LiMn2Al8 [Pbam] by r2SCAN => largest atomic moment 2.28 μB, magnetisation 0.27 T, size of the spin polarisation at Fermi level 17 %, lead of parallel spins over the best other order 27 meV per magnetic atom
In7Se20V [P1], treated as non-magnetic by r²SCAN+rVV10 => volume 28.2 Å³/atom
Co15Fe2Zr2 [R-3m] by r2SCAN => volume 12.2 Å³/atom
Mg2O8Ti3 [P63mc] by NEVPT2 => energy of Ni²⁺'s ³T2 band 1.006 eV, energy of Ni²⁺'s ³T1(F) band 1.71 eV, energy of Ni²⁺'s ³T1(P) band 3.32 eV
CaCu2O4 [I41/a], (2 1 1) surface by r2SCAN => ionization energy 5.61 eV
Co8(BO4)(PO4)3F4 [P1] by r²SCAN+U => formation energy -2.00 eV/atom
CsCl-type InPd, (1 1 1) surface by r2SCAN => work function 4.43 eV
MnP-type PdSi [Pnma] by LDA => density 7.84 g/cm³, energy above competing phases -62 meV/atom, states at Fermi level 0.25 per eV per atom; vs measured: density = 7.693 g/cm³ (MnP type, X-ray density)